First-principles data

HSE06 gives a manganese–nitrogen defect pair (Mn_Ga–N_i) in GaN (net charge +1, S = 2 spin state, roughly Cs-symmetric) (remark: a state with opposed spins is lower; not HSE06's ground state) a spin population summed over all Ga atoms of 0.13 electrons, a spin population summed over all Mn atoms of 3.18 electrons and a spin population summed over all N atoms of 0.69 electrons.
r²SCAN on HSE06 geometries predicts that W on In's site next to a vacancy of Zn in InGaZnO4 in P2/m (Ga and Zn ordered in rows, charge 0, spin 1/2, on the In site with 6 O at a mean 2.19 Å, about C1 symmetry) (remark: sensitive to the k-mesh) has a spin population summed over all Ga atoms of 0.01 electrons, a spin population summed over all In atoms of 0.05 electrons, a spin population summed over all O atoms of 0.20 electrons, a spin population summed over all W atoms of 0.73 electrons and a spin population summed over all Zn atoms of 0.01 electrons.
HSE06 gives a titanium substitutional on gallium (TiGa) in GaP (-1 charge state, spin-1, nearly tetrahedral (T_d)) a spin population summed over all Ga atoms of 0.18 electrons, a spin population summed over all P atoms of 0.19 electrons and a spin population summed over all Ti atoms of 1.64 electrons.